With r²SCAN, we obtain for RbKF2 (R-3m) a mh* (ab plane) of 7.1 mₑ and a c-axis hole effective mass of 7.6 mₑ. With r2SCAN+rVV10 shifted to the HSE06 gap, we obtain for C11H13CuNO6 (P21) a direct absorption onset at α = 1 μm⁻¹ of 3.71 eV, a computed absorption edge offset above Eg of 0.10 eV, a direct absorption onset at α = 10 μm⁻¹ of 5.72 eV, a direct-transition absorption coefficient α(589 nm) of 0.00 per μm and a maximum theoretical PV efficiency for a 0.5-micrometer-thick absorber (direct absorption only) of 0.3 %. With r²SCAN, we obtain for L21 Co2MnTi an interband ε2 at 0.5 eV of 41, an interband ε2 at 0.75 eV of 18, an interband ε2 at 1 eV of 11, an interband ε2 at 1.25 eV of 13, an interband ε2 at 1.5 eV of 15 and an interband ε2 at 2 eV of 28. When KH2PO4 (I-42d) is measured, the optical gap is 7.0 eV (approximate one-photon absorption edge). With r2SCAN+SOC, we obtain for monoclinic KH2PO4 (P2_1, No. 4) a r2SCAN Eg w/ SOC of 6.14 eV. With r²SCAN, we obtain for Na2AgCuF6 (sodium silver copper fluoride) (P2_1/c, No. 14) a me* along a of 1.4 mₑ and an out-of-plane (⊥ ab) electron effective mass m* of 11 mₑ. With r²SCAN, we obtain for intermetallic Pt2VGa (P4/mmm, No. 123) an optical reflectivity R at 450 nm of 56 %, an optical reflectivity R at 550 nm of 54 %, an optical reflectivity R at 633 nm of 51 % and an optical reflectivity R at 650 nm of 51 %. With r²SCAN, we obtain for RbLi6OsO6 (R-3m) an electron density-of-states effective mass of 17 mₑ, an effective density of states at the conduction band edge at 300 K of 1.8e+21 cm⁻³, an E(next same-spin CB) − E(lowest CB) of 0.00 eV, an effective mass of a hole (m*h) of 24 mₑ, a valence band DOS mass of 29 mₑ and a valence band effective density of states Nv at 300 K of 3.8e+21 cm⁻³. Calculations on KMnPuBr6 (potassium manganese plutonium bromide) (P-31c, No. 163) with HSE yield a largest absolute integrated magnetization in any Pu atomic sphere of 4.79 Bohr magnetons and a largest absolute integrated magnetization in any Mn atomic sphere of 4.57 Bohr magnetons. With r²SCAN, we obtain for LaSc2Ge4 (lanthanum scandium germanide) (Immm, No. 71) a La 5d contribution to N(EF) in states per eV per La atom of 0.43, a La 4f contribution to N(EF) in states per eV per La atom of 0.069, a Sc 3d contribution to N(EF) in states per eV per Sc atom of 0.63, a Ge 4s contribution to N(EF) in states per eV per Ge atom of 0.014 and a Ge 4p contribution to N(EF) in states per eV per Ge atom of 0.17. With r²SCAN, we obtain for intermetallic FeIr2 (P-3m1, No. 164) (remark: metallic, and in good metals electrons carry most of the heat) a ratio of bulk modulus to shear modulus of 2.03, a P-wave velocity VP of 5.14 km/s, a transverse elastic wave velocity vt of 2.80 km/s, a mean acoustic wave velocity of 3.12 km/s, a Debye temperature TD of 389 K and a lower limit of lattice thermal conductivity of 1.0 W m-1 K-1. Calculations on intermetallic MnRh6Sn (P4/mmm, No. 123) with r²SCAN yield a C11 of 307 GPa, a C12 of 176 GPa, a C13 of 184 GPa, a C33 of 305 GPa, a C44 of 129 GPa and a C66 of 130 GPa. With HSE, we obtain for Nb2TaO7F (Cmmm, No. 65) a computed direct gap Eg^dir of 3.88 eV, a computed Eg (with SOC) of 3.21 eV and a computed minimum direct band gap with spin-orbit coupling of 3.87 eV.